Computed values

vacancy-compensated Ho-doped Pca2₁ HfO2, Ho on 6.25% of cation sites and vacancies on 1.56% of O sites, stress-free, single Hf30Ho2O63 special quasirandom structure, lowest-barrier path found without constraints for polarization reversal in 32 formula units
functional: r2SCAN
remark: not checked against measurements
polarization reversal barrier: 55.5 meV per formula unit

oxygen atom adsorbed on the Si termination of PtSi(011), axes b < a < c, the most weakly bound atom of an adsorbed layer of 5.1 O atoms/nm² (4 per cell), with the others left on the surface, most stable site
functional: rev-vdW-DF2
remark: the layer reconstructs the surface, and other reconstructions may be lower
height of O relative to the top atomic plane of the clean surface: 1.55 angstrom
minimum O–Si interatomic distance: 1.67 angstrom
r(O···O) to the closest other O in the layer: 2.87 angstrom
Bader charge on O: -1.56 e

the gas-phase abstraction B(CH3)3 + CH3 → B(CH2)(CH3)2 + CH4
functional: r²SCAN-D4//ωB97X-D3(BJ)
remark: the same calculation in ωB97M-V missed its lab check on activation energies
ΔH‡(298 K) relative to separated reactants on the doublet surface: 23.8 kJ mol⁻¹

gallium nitride GaN [P63mc], ordered alloy with Sc substituting for 1 of 8 Ga atoms, wurtzite-type, uncharged Ga7ScN8 cell in space group P3m1, [0001] tensile loading with all other stresses relaxed to zero
functional: HSE06 on r²SCAN geometries
remark: not checked against measurements; earlier instabilities weren't tested
estimated ideal tensile strength σ_ideal at the r2SCAN peak-stress strain: 30.5 GPa

interstitially incorporated Rh in amorphous CaMgSi2O6, total charge +1, E_F halfway between the band edges, sample mean over cells with the metal at each cell's lowest-energy site
functional: r2SCAN
remark: not checked against measurements; a learned potential made the glass
solution energy referenced to bulk Rh: 2.66 eV
E_sol vs. isolated Rh atom: -2.75 eV

a shorted capacitor of wurtzite ZnO (0001) between RuAl(110) electrodes, 8 cation planes thick, CsCl-type RuAl strained to fit the film, abrupt single-domain model
functional: PBEsol on r²SCAN+rVV10 geometries
remark: not checked against measurements; the electrode is strained by up to 6.2%; an electrode reconstructed; carriers spilled into the film in r2SCAN+rVV10, so barriers and fields reflect a pinned band edge, not the interface
out-of-plane electric field in the film (negative when opposite to the polarization): 5.5 MV/cm

Si-rich a-SiN:H with 13 at.% H (Si52N56H16 model), reaction Si-H + NH3 → Si-NH2 + H2 of one molecule with one Si-H bond, one 1.49 Å bond chosen for a low-energy saddle point, first coordination shell 2 H + 2 N around the attacked Si and 1 Si around the leaving H
functional: rev-vdW-DF2 on r²SCAN+rVV10 geometries
remark: not checked against measurements; the glass is a bond-switching model
energy of the unreacted molecule adjacent to the bond vs. the isolated molecule and guest-free glass: -0.18 eV

dissociation SiH2Cl2* → SiH2Cl* + Cl* on the Ni-terminated δ-Ni2Si(100) surface (axis setting b < a < c) precovered with 22.9 Ni atoms per nm², lateral cell area: 1.05 nm²
functional: rev-vdW-DF2
remark: this method missed its lab check on clean surfaces' barriers; an adsorbed state may be short-lived; it may split as it lands; the path may rise further; only an estimate, as no saddle converged; further bonds break past the saddle
E_TS − E_IS, with the adsorbed reactant as initial state: 0.03 eV

La substituting for Hf at the (-111) twin boundary in monoclinic HfO2, most stable site, charge -1, one solute atom per 1.32 nm²
functional: r2SCAN
remark: no finite-size charge correction; the two grains differ in potential
smallest La-O spacing around the La solute: 2.34 angstrom
Bader charge on the La solute atom: 2.14 e
V_Vor(La solute): 12.9 Å3

a free-standing (100) film of 6 cation layers cut from non-polar orthorhombic (Pbcn) ZrO2, indexed on a 5.0 × 5.6 × 5.2 Å cell, with 1 × (O replaced by NH) on each face per 29 Å² cell
functional: r²SCAN+rVV10
remark: not checked against measurements; the Pbcn crystal isn't quite a minimum; the bare film is only metastable; it may have no barrier to the lower form; only metastable
E(products) − E(reactants) per O replaced by NH when the bare slab reacts with NH3 and liberates H2O: 0.875 eV

bare Al(111), ordered monolayer of the phosphonic acid C11H23O3P (R-PO(OH)2 → RPO3H* + ½ H2, R = undec-10-enyl), 3.63 molecules per nm², 1 per cell
functional: BEEF-vdW on rev-vdW-DF2 geometries
remark: not checked against measurements; a thicker slab binds a little more weakly
monolayer formation energy per molecule from the uncoated substrate and the vapor (negative values favorable): -2.88 eV

unsupported 6-cation-layer Hf0.5Zr0.5O2 (100) slab cleaved from the centrosymmetric orthorhombic Pbcn phase, indexed using lattice parameters 4.9, 5.7 and 5.2 Å, Hf planes alternating with Zr planes, 1 O-to-NH exchange(s) per 30 Å² on each of the two surfaces
functional: r²SCAN+rVV10
remark: not checked against measurements; it may have no barrier to the lower form; only metastable
γ_surf (mean of both faces, relative to the crystal and free NH3 and H2O at 0 K): 2.86 J/m2
energy with respect to the bulk monoclinic (P21/c) phase and isolated NH3 and H2O molecules at 0 K: 1015.0 meV per cation
relative energy (vs. this slab's lowest-energy structure found): 61 meV per cation

α-cristobalite SiO2(101) surface with 4.9 single silanol groups per nm², O atom (in ClCrO2; bonded to Cr; accepting an H bond from O; one of 2 alike) of the adsorbed product of the step O-H* + CrO2Cl2 → O-CrO2Cl* + HCl, coverage 0.61 × 10¹⁴ cm⁻²
functional: HSE06 ΔSCF on r²SCAN+rVV10 geometries
remark: its lab check passed, but had no case like this; the product may have lower forms; less sure, as electrons probably drifted into a level that the hole pulls down
BE(O 1s) relative to E_vac of the surface prior to adsorption (single-line experimental calibration): 538.02 eV
O 1s binding energy shift relative to the substrate peak: 0.07 eV

gaseous In(OiPr), name: isopropoxoindium
functional: binary-encounter-Bethe (BEB) theory on G0W0 levels//ωB97X-D3(BJ)
remark: not checked against measurements
total ionization cross section at an incident electron energy of 70 eV: 15.4 Å²
total ionization cross section at an incident electron energy of 100 eV: 15.1 Å²
total ionization cross section at an incident electron energy of 200 eV: 12.3 Å²
total ionization cross section at an incident electron energy of 500 eV: 7.43 Å²
total ionization cross section at an incident electron energy of 1000 eV: 4.57 Å²

tantalum replacing one titanium atom 0.6 Å below the C54 TiSi2(131) surface terminated by silicon and titanium, shortest axis a, longest axis c
functional: rev-vdW-DF2
remark: this method missed its lab check on pure metals
substitution energy of Ta for Ti relative to bulk Ta and bulk Ti: 0.39 eV
segregation energy relative to the equivalent site 4.6 Å below the surface (negative if this site is favored): 0.16 eV

extra iridium atom in compacted amorphous SiO2, total charge 0, sample mean over the set of cells
functional: HSE06 on r²SCAN geometries
remark: not checked against measurements; the glass is a bond-switching model
barrier for 10 Å migration out of its deepest site: 2.00 eV